formula & symmetry & system & functional & remark & result \\
\hline
monoclinic hafnium dioxide & P21/c & substitutional Si impurity at the Hf site (Si_Hf), charge -1, spin 1/2, about C1 symmetry, nucleus: O with 1 Si at 1.67 Å and 2 Hf at 2.11 to 2.19 Å, 1.67 Å from the atom with the most spin & DD-PBE0 on HSE06 geometries & - & ¹⁷O A_iso -63.4 MHz; ¹⁷O dipolar hyperfine coupling T (A∥ = a_iso + 2T) -8.65 MHz; quadrupolar coupling constant χ of oxygen-17 -3.33 MHz; Voronoi spin population of the atom 0.053 electrons \\
am-SiO2 with a surface OH concentration of 4.1 per nm² & - & O atom (in a molecule with no bond to the surface; bonded to C; one of 2 alike) of intact adsorbed CoCp(CO)2, coverage 0.69 per nm² & r²SCAN+rVV10 & one small patch, and a learned potential made the glass; the surface is metastable, as it has a lower form & d(O–C) 1.15 Å; z coordinate relative to the highest non-hydrogen atom of the slab without adsorbate 1.7 Å \\
amorphous SiBCN containing 8 atomic percent hydrogen (modeled as Si28B24N54C8H10) & - & reaction B-N + H2O → B-OH + H-N of one molecule with one B-N bond, at one 1.49 Å bond picked as typical, with the attacked B bonded to 2 N and 1 C, and the leaving N to 1 B and 2 Si at angles of 104° and 129° to the bond & PBE0-D3(BJ) on r²SCAN+rVV10 geometries & not checked against measurements; the glass is a bond-switching model; this glass's gap and easiest reactions may be those of defects & pre-reaction complex (PRC) formation energy from the free gas molecule and the empty glass host -0.69 eV \\
CH2CHCH* + O* → CH2CHC* + OH* on Ir(211) & - & - & r²SCAN+rVV10//rev-vdW-DF2 & not checked against measurements & ΔrE for separately adsorbed species -0.09 eV \\
low-density a-InGaZnO4 model with ρ = 5.24 g·cm⁻³ & - & O atom (bonded to 2 In and 2 Zn at 2.05 to 2.26 Å), defect-free, quenched sample 2 & r²SCAN with semicore states & such values missed their lab check; a learned potential made the glass & oxygen-17 quadrupolar coupling C_Q -3.51 MHz \\
amorphous indium gallium zinc oxide with an atomic ratio of In:Ga:Zn = 1:3:6 & - & Zn atom (bonded to 4 O at 1.90 to 2.03 Å), defect-free, quenched sample 1 & LAK on r²SCAN geometries & such values missed their lab check; a learned potential made the glass & C_Q (e²qQ/h) of ⁶⁷Zn -12.6 MHz \\
protolytic elimination of H2 from RhH(CO)4 + N2H4 to form Rh(NH2NH)(CO)4 in the gas phase & - & - & ωB97X-D3(BJ) & - & r(H-H) for the newly formed bond in product 2 0.76 Å; Mayer bond order (MBO) of the H–H bond formed in the second product 1.00 \\
gaseous Pt(CH2)(CH3)2Cp & - & - & ωB97M-V//ωB97X-D3(BJ) & - & ground-state spin degeneracy 2S+1 2 \\
InP (001) (clean, 2x4 mixed-dimer reconstruction) & - & reaction Al(CH3)3(g) → Al(CH3)2* + CH3* (dissociative adsorption; Al(CH3)2 goes to the P atom and CH3 to the In atom) at the two atoms of one dimer (bare In and bare P), 2.77 nm² cell & RPBE//r²SCAN+rVV10 & not checked against measurements & adsorption energy before reaction, E(adsorbed) − E(separated) -0.36 eV; reaction energy from separated reactants to product -0.41 eV \\
La-doped wurtzite GaN with La on 33.3% of cation sites & - & (0001) film at -1% biaxial strain, one quasi-random Ga32La16N48 cell & r²SCAN+rVV10 & - & crystal density 6.369 g/cm3; effective IR-active phonon frequency for E ⊥ c 365 1/cm; effective polar-mode frequency along the c-axis 351 1/cm \\
Si3N4 in the amorphous state & - & reaction Si-N + H2S → Si-SH + H-N of one molecule with one Si-N bond, at one 1.65 Å bond picked as typical, with the attacked Si bonded to 4 N, and the leaving N to 2 Si at an angle of 129° to the bond & r²SCAN on r²SCAN+rVV10 geometries & not checked against measurements; a learned potential made the glass & pre-reaction complex (PRC) formation energy from the free gas molecule and the empty glass host 4.44 eV \\
planar-constrained hexagonal h-GaN with 25% of the cations replaced by Mg and 25% by Hf & - & stress-free, one quasi-random Ga24Mg12Hf12N48 cell & r²SCAN+rVV10 & - & ECN(Ga) 4.0; mean bond length of gallium atoms 1.999 Å; ECN(Mg) 4.6; mean bond length of magnesium atoms 2.134 Å; ECN(Hf) 4.6; mean bond length of hafnium atoms 2.095 Å \\
amorphous In-Ga oxide (In:Ga = 3:1) & - & O atom (bonded to 3 In; 3.23 Å from the defect) at an O vacancy (charge 0; the missing O was bonded to 1 In and 2 Ga; nearest metals Ga at 1.5 Å, In at 1.9 Å, Ga at 2.4 Å, Ga at 2.7 Å and Ga at 3.5 Å) & HSE06 on r²SCAN geometries & such values missed their lab check; a learned potential made the glass & oxygen-17 quadrupolar coupling C_Q 6.12 MHz \\
amorphous Al2O3 film surface with an areal OH density of 7.2/nm² & - & reaction [C4H9O3P]H* + MoCl5 → [C4H9O3P]MoCl4* + HCl at a full inhibitor layer of butylphosphonic acid (bound by BuPO3H2 + OH* → PC4H10O3* + H2O; 5.4 per nm²), less one molecule per cell,, 1.11 nm² cell & r²SCAN+rVV10 & not checked against measurements; from a constrained structure, not a true saddle; one patch of a glass that a learned potential made; the reference layer relaxed to a lower form; the slab has a lower form; the true top may be higher & ETS − E(separated reactants) -0.79 eV; surface reaction barrier starting from the adsorbed state 0.73 eV \\
bare W(110) surface & - & reaction Hf(MeCp)2Me(OMe) → Hf(MeCp)2(OMe)* + Me* (Hf(MeCp)2Me(OMe) = methoxo(methyl)bis(methylcyclopentadienyl)hafnium) at a full inhibitor layer of ethanol (bound by EtOH → C2H5O* + ½ H2; 6.7 per nm²), 1.48 nm² cell & rev-vdW-DF2//r²SCAN+rVV10 & not checked against measurements; an unconfirmed saddle; the inhibitors move aside, over an unknown barrier & ETS − E(separated reactants) 2.28 eV; surface reaction barrier starting from the adsorbed state 2.92 eV; ΔETS = ETS(with inhibitor) − ETS(without inhibitor), best site on each surface 4.82 eV \\
gas-phase dissociation Zr(NCO)(OMe)3⁺ → Zr(OMe)3 + NCO⁺ & - & - & ωB97M-V//ωB97X-D3(BJ) & not checked against measurements & energy of dissociation at 0 K 7.46 eV \\
the reaction MoOF4* → MoF4* + O* on Mo(110) & - & - & RPBE//rev-vdW-DF2 & the barrier may be too low, as DFT didn't follow the whole path; it probably has a faster way to split & activation energy from the adsorbed reactant 0.10 eV; transition-state energy relative to the gas-phase reactant -1.91 eV \\
the gas-phase reaction TaCl3(OiPr)2 → TaCl2(OiPr)2 + Cl & - & - & a collision-limit estimate on CCSD(T)//PBE0-D3(BJ) & not checked against measurements & log10 of the upper limit to the high-pressure-limit rate constant (s⁻¹) at 200 °C -27.2; log10 of the upper limit to the high-pressure-limit rate constant (s⁻¹) at 300 °C -19.4; log10 of the upper limit to the high-pressure-limit rate constant (s⁻¹) at 400 °C -13.9 \\
3C-SiC & F-43m & Mg on Si's site, charge -2 & r²SCAN & - & on-site IFC of Mg (isotropic) 14.9 eV/Å² \\
gallium(III) arsenide (GaAs) & - & Ga-site vacancy (V_Ga), in its lowest form at each charge & r²SCAN & - & defect relaxation volume in charge state -1 at EF = E_VBM -13.6 Å³; relaxation volume for q = -1, EF at the CBM -31.4 Å³; (dE_f/dε_∥)_min over orientations, (001) biaxial strain, tension positive, q = -1, EF = E_VBM 43 meV/%; (dE_f/dε_∥)_max over orientations, (001) biaxial strain, tension positive, q = -1, EF = E_VBM 84 meV/%; minimum ∂E_form/∂ε over orientations, uniaxial tension along [110] with lateral relaxation, charge state -1, Fermi level at Ev -8 meV/%; formation energy change per unit tensile strain under [110] uniaxial stress, highest value over orientations, q = -1, EF at the valence band maximum 50 meV/% \\
Ti(0001) under 1.5% of biaxial compression & - & - & r²SCAN+rVV10 & - & electron work function 4.06 eV \\
lone Ti ad-atom on Ru(0001) & - & - & r²SCAN+rVV10 & this method missed its lab check on barriers; the program warned about an electronic state & Ea for hopping along the fast-diffusion direction 0.396 eV \\
silicon (100)-(2×1) surface with one NH2 group and one hydrogen atom per dimer and the groups lined up on one side of the row & - & band of the rock of CH3 bonded to Si (the 2nd highest in wavenumber of 3 such; 2 modes per cell) at the reacting site after the step N-H* + SiMe3(NMe2) → N-SiMe3* + HNMe2, 1.2 nm² cell & r²SCAN+rVV10 & not checked against measurements; this method's intensities are noisy on Si and Ge, and weak ones by twofold or more; the product may have lower forms & infrared intensity I⊥ (per cell, field perpendicular to the surface plane) 6.3 km/mol \\
the gas-phase reaction AsH2(OEt) → AsH2 + OEt & - & - & a collision-limit estimate on ωB97M(2)//PBE0-D3(BJ) & not checked against measurements & log10 of the upper limit to the high-pressure-limit rate constant (s⁻¹) at 200 °C -12.3; log10 of the upper limit to the high-pressure-limit rate constant (s⁻¹) at 300 °C -6.8; log10 of the upper limit to the high-pressure-limit rate constant (s⁻¹) at 400 °C -2.9 \\
ZnO bulk & P63mc & etch reaction ZnO(s) + 2 Hacnac(g) → Zn(acnac)2(g) + H2O(g) (acnac = 4-iminopent-2-en-2-olate) & r²SCAN+rVV10 & - & overall reaction energy per atom removed 0.48 eV \\
gas-phase reaction InH2(tBu) → InH + isobutane & - & - & transition-state theory on ωB97M-V & not checked against measurements; spin-contaminated & log10 k∞ (s⁻¹) at 200 °C -8.7; log10 k∞ (s⁻¹) at 300 °C -4.8; log10 k∞ (s⁻¹) at 400 °C -2.0 \\
gas-phase reaction Mo(CO)5(PH3) → Mo(CO)4(PH3) + CO & - & - & ωB97M(2)//PBE0-D3(BJ) & this method missed its lab check & BDE at 298 K 167.9 kJ/mol \\
gaseous Pd(CO)2⁻ & - & doublet, anion of: dicarbonylpalladium & ωB97X-D3(BJ) & - & zero-point energy 0.379 eV; smallest harmonic wavenumber 49 1/cm; highest harmonic frequency ω_max 1976 1/cm \\
beta-moly disilicide & - & substitutional S impurity at the Si site (S_Si) & r²SCAN & - & closest sulfur–molybdenum distance, charge state -2 2.39 Å; distance of the S atom from the lattice site, charge -2 0.33 Å \\
surface reaction RhCl(PF3)2_ads → Rh(PF3)2_ads + Cl_ads on Rh(111) with 12.7 × 10¹⁴ cm⁻² of preadsorbed H & - & 1.57 nm² cell & rev-vdW-DF2 & this method missed its lab check on clean surfaces' barriers & activation energy from the adsorbed reactant 0.28 eV; transition-state energy relative to the gas-phase reactant -2.66 eV; TS energy shift, covered minus clean surface, gas-referenced 0.59 eV \\
monoclinic ZrO2(-111), hydroxylated (4.5 bridging OH per nm²) & - & reaction [C4H11O3P]* + Ru(tmm)(CO)3 → [C4H11O3P]Ru(tmm)(CO)2* + CO (Ru(tmm)(CO)3 = tricarbonyl(trimethylenemethane)ruthenium) at a full inhibitor layer of butylphosphonic acid (bound by BuPO3H2 + OH* → PC4H10O3* + H2O; 4.5 per nm²), less one molecule per cell,, 1.33 nm² cell, gas at 10 Pa & transition-state theory on rev-vdW-DF2//r²SCAN+rVV10 & not checked against measurements; from a constrained structure, not a true saddle; the reference layer relaxed to a lower form; with estimated vibrations & activation energy of the reaction from the adsorbed state, from the local Arrhenius slope at 250 °C 2.41 eV; log10 of the rate constant from the adsorbed state in s⁻¹ at 250 °C -10.0; base-10 logarithm of the reverse rate coefficient in s⁻¹ at 250 °C 7.1; log10 of the reaction probability per impingement at T = 250 °C -24.2 \\
cubic Cu3Au & Pm-3m & shear displacement of 1/6[11-2] across the (111) slip plane, between atomic planes 2.22 Å apart, under 3% tensile strain along the plane's normal, counting the work against that constant stress & PBEsol on r²SCAN geometries & not checked against measurements & unstable stacking fault energy γ_usf with relaxation only normal to the slip plane 160 mJ/m²; generalized stacking fault energy (GSFE) at the end of the slip path, relaxed only normal to the fault plane 140 mJ/m² \\